DFT (LDA) predicts that the polar Pca2₁ phase of Hf0.5Zr0.5O2 with 3.12 cat.% Ti (zero stress, one Zr16Hf15TiO64 SQS supercell, coherent switching, oxygen moving across the cation planes, Pbcm pathway) (remark: the same calculation in r2SCAN+rVV10 missed its lab check; real films switch at far lower fields) has an intrinsic Ec from the steepest slope of the path (forward) of 15.7 MV/cm and a backward intrinsic coercive field (maximum-slope estimate from the switching path) of 15.7 MV/cm.
PBE0-D3(BJ) gives the gas-phase reaction Ti(CH2tBu)(NMe2)3 → Ti(NMe2)3 + CH2tBu a bond dissociation energy at 298 K (as an enthalpy) of 245.1 kJ/mol and an entropy change of the reaction at 298 K and 1 bar of 207 J/(mol K).
rev-vdW-DF2 gives the transition state for N diffusion into Al-terminated Al3Ta(110) (between the most favorable site in the first 2.15 Å below the surface and the most favorable one 2.15–4.3 Å down, 1.4 N atoms/nm²) a largest shift in a host atom's position of 0.35 angstrom and a lattice distortion energy of the host of 1.04 eV.
PBEsol on rescaled r²SCAN geometries gives a self-supporting film (orientation (010), thickness 0.67 nm) of nickel monosilicide (NiSi) in #62 (4 atomic planes, ordered array of 3.5 O adatoms per nm² on the upper surface, at 300 K, current flow in the [001] direction) (remark: not checked against measurements) a conductance per unit width in the ballistic limit of 2.76 G₀/nm, a conductance per unit cross-section in the ballistic limit of 0.321 ×10¹⁵ S/m², a (G_bal/A)/(G_bal/A)_bulk of 0.629, a conductivity relative to bulk at the same constant relaxation time of 0.279 and a ballistic conductance relative to the clean film along the same crystal direction of 0.661.
LAK with a full core hole on r²SCAN geometries gives an O atom (of a hydroxyl; neighbours Ga at 2.09 Å (which has 5 O), In at 2.11 Å (5 O), Zn at 2.23 Å (5 O); H at 0.991 Å; 0.99 Å from the defect) at interstitial H (charge +1; as a hydroxyl; nearest metals In at 2.5 Å, Ga at 2.6 Å, Ga at 2.7 Å, Zn at 2.7 Å and In at 3.0 Å) in a-InGaZnO4 (1 eV broadening, energies calibrated against the measured ZnO peak) (remark: not checked against measurements; a learned potential made the glass) an O K-edge absorption intensity at the top of peak 1 of 2 (as a cross section) of 1.21 Mb and an O K-edge XANES peak height (absolute cross section, 2nd of 2 peaks) of 1.20 Mb.
r²SCAN+rVV10 predicts that the reaction [C4H7O]* + Ru(dmbd)(CO)3 → [C4H7O]Ru(dmbd)(CO)2* + CO (Ru(dmbd)(CO)3 = tricarbonyl(2,3-dimethylbutadiene)ruthenium) at a full inhibitor layer of butanal (bound by butanal → C4H7O* + ½ H2; 5.6 per nm²), less one molecule per cell, on pristine (100) surface of TiN (1.78 nm² of surface per supercell) (remark: not checked against measurements; from a constrained structure, not a true saddle; its electronic state is in doubt) has a barrier height measured from the adsorbed state of 3.77 eV.
ωB97M-V//ωB97X-D3(BJ) predicts that the gas-phase dissociation CF3CH2CHF2⁻ (rearranged) → CHF2CHCF3 + H⁻ (parent molecule: 1,1,1,3,3-pentafluoropropane) (remark: not checked against measurements; the ion is at best metastable) has a reaction energy for dissociation at 0 K of 3.26 eV.
DFT-HSE06 gives a magnesium-on-indium substitution next to an indium vacancy in c-indium oxide (charge 0, spin 1, on the In site with 6 O at a mean 2.18 Å and the In site with 6 O at a mean 2.19 Å, about C1 symmetry, nucleus: In with 5 O at 2.08 to 2.18 Å, 3.62 Å from the atom with the most spin) (remark: the isotropic part lacks core polarization) a smallest-magnitude principal value of the ¹¹⁵In hyperfine tensor of -6.77 MHz, an indium-115 hyperfine tensor eigenvalue with the second-largest absolute value of -8.96 MHz and a principal ¹¹⁵In hyperfine coupling constant of largest magnitude of -9.22 MHz.
PBEsol on r²SCAN geometries gives substitutional Si on the Ta site in amorphous Ta50Si20N30 (averaged over sites) (remark: not checked against measurements; a learned potential made the glass; some hops end in hardly any well; sites were chosen for an easy hop of the host's atom) a jump barrier into an adjacent tantalum vacancy of 0.74 eV.
a collision-limit estimate on r²SCAN-D4//PBE0-D3(BJ) predicts that the gas-phase reaction Cr(C6H6)(CO)3 → Cr(CO)3 + C6H6 (remark: not checked against measurements; a ground state's spin is unsure) has an upper-limit estimate of log10(k∞ / s⁻¹) at T = 200 °C of -12.6, an upper-limit estimate of log10(k∞ / s⁻¹) at T = 300 °C of -6.7 and an upper-limit estimate of log10(k∞ / s⁻¹) at T = 400 °C of -2.5.
a collision-limit estimate on PBE0-D3(BJ) gives the gas-phase reaction Ag(NH2) → Ag + NH2 (remark: not checked against measurements) an upper-limit estimate of log10(k∞ / s⁻¹) at T = 200 °C of -3.1, an upper-limit estimate of log10(k∞ / s⁻¹) at T = 300 °C of 0.2 and an upper-limit estimate of log10(k∞ / s⁻¹) at T = 400 °C of 2.4.
vdW-DF2 predicts that WCl6 adsorbed on Ir(111), with a quarter layer of O in fcc hollows (2×2) (coverage 0.98 per nm², reacted: split into WCl5 (on Ir and O) and Cl (on Ir), 1 W-Cl bond opened) (remark: not checked against measurements; other products may be lower) has an energy of reactive adsorption from the gas phase, negative for exothermic adsorption of -2.66 eV.